Calculated properties

crystal; space group; case; theory; result
O₇Ti₄; P1, #1; -; r2SCAN+U; "bulk over shear modulus 2.25; longitudinal sound speed 8.36 km/s; transverse sound speed 4.42 km/s; mean sound speed 4.94 km/s; Debye temperature 666 K; minimum lattice thermal conductivity 2.0 W/(m K)"
ordered AuSb₀.₅As₀.₅; R3̄m, #166; -; r²SCAN; energy of formation 0.07 eV/atom
AsPU; P4/nmm, #129; -; r²SCAN; net moment 0.00 μB/atom
PtSi; I4/mcm, #140; -; r²SCAN; "states at the Fermi level per eV per atom of its element (Pt 5d) 0.084; states at the Fermi level per eV per atom of its element (Si 3p) 0.17"
YNb2Ga2; I4/mmm; -; r²SCAN; "elastic constant (C11) 123 GPa; elastic constant (C12) 120 GPa; elastic constant (C13) 87.2 GPa; elastic constant (C33) 212 GPa; elastic constant (C44) 83.0 GPa; elastic constant (C66) 35.9 GPa"
Ni2IrCu; Cmmm; 193Ir Mössbauer spectrum; r²SCAN; isomer shift against Ir metal (Ir) 1.05 mm/s
LaPt₂SiSn; P4/nmm, #129; -; r²SCAN; "reflectance (450 nm) 42 %; reflectance (550 nm) 50 %; reflectance (633 nm) 54 %; reflectance (650 nm) 54 %"
CaPdSb; Pnma, #62; -; r²SCAN; "electrons per atom (filled shells, Pd 4d) 9.5; band centre from the Fermi level (filled shells, Pd 4d) -3.05 eV; electrons per atom (filled shells, Sb 5s) 1.7; band centre from the Fermi level (filled shells, Sb 5s) -9.69 eV; electrons per atom (filled shells, Sb 5p) 4.1; band centre from the Fermi level (filled shells, Sb 5p) -2.88 eV"
PtSnTe; P2₁3, #198; -; r2SCAN + SOC; "valence spin splitting 53 meV; conduction spin splitting 27 meV"
Eu2O2Br; C2/m; 151Eu Mössbauer spectrum; r²SCAN; mean isomer shift against EuF3 -5.1 mm/s
Ag₅Ba₂S₆Tb; C2/m, #12; -; r2SCAN shifted to the HSE06 gap; "refractive index at long wavelengths 2.50; electronic permittivity 6.26; refractive index at 589 nm 2.69; birefringence at long wavelengths 0.093; birefringence at 589 nm 0.100; onset of direct absorption at 1 per μm 2.47 eV"
Li3Ba2MgBi4; P-4m2; -; r2SCAN+rVV10; "interband ε2 (0.5 eV) 0.12; interband ε2 (0.75 eV) 0.12; interband ε2 (1 eV) 0.60; interband ε2 (1.25 eV) 0.99; interband ε2 (1.5 eV) 1.9; interband ε2 (2 eV) 3.5"